CuAgHgSnTe4 (C2) / PET-MAD-S 1.6 (machine-learned potential) / volume: 32.2 Å³/atom